{"compound": "Al3PtIr2", "space_group": "P4/mmm, #123", "method": "PET-OMat-S (machine-learned potential)", "atomic volume [Å3/atom]": 14}
{"compound": "Ca8As5S", "space_group": "I-4", "system": "neutral As vacancy (site 2 of 2), 28-atom cell", "method": "DFT-HSE06", "DOS within ~0.4 eV of EF [states/eV per atom]": 0.100}
{"compound": "PdNb2Zr2", "space_group": "I4/mmm, #139", "system": "neutral Zr-on-Pd antisite defect (Zr(Pd)), 25-site supercell, all Δμ = 0 relative to the elemental phases", "method": "DFT-HSE06", "remark": "doubtful: it includes the strain energy of another functional's geometry", "ΔEf [eV]": 3.0}
{"compound": "In3Y10Te3", "space_group": "P-62m, #189", "system": "S at the Te position (S(Te)), 1 out of 6", "method": "DFT-r2SCAN", "substitution energy [eV]": -0.3}